Simulation summary

- Sc2Se2S (No. 71): r2SCAN shifted to the HSE06 gap long-wavelength refractive index 2.81, electronic dielectric constant 7.88, refractive index at a wavelength of 589 nm 3.22, long-wavelength birefringence 0.116, 589 nm birefringence 0.104, optical absorption edge at 1 μm⁻¹ (direct transitions only) 1.90 eV
- MgZn2O3 (No. 44): r2SCAN shifted to the HSE06 gap optical absorption edge at 1 μm⁻¹ (direct transitions only) 3.26 eV, calculated absorption edge offset above Eg 0.05 eV, optical absorption edge at 10 μm⁻¹ (direct transitions only) 3.98 eV, direct-transition absorption coefficient α(589 nm) 0.00 per μm, ideal solar cell efficiency for a 0.5 μm thick absorber with direct absorption only 2.5 %
- ScMgPt2Ga4 (Amm2): r²SCAN colour parameter L* 79, CIE a* 0.00, b* 1, colour coordinate C* (CIELAB) 1
- Sc2Ni2Be (No. 15): r²SCAN plasma frequency ωp 3.35 eV, RMS Fermi velocity 2.92 ×10⁵ m/s, figure of merit ρ0λ 14.5 ×10⁻¹⁶ Ω m², smallest principal plasma frequency 2.35 eV, largest principal value of ωp 4.16 eV, best-axis ρλ 10.4 ×10⁻¹⁶ Ω m²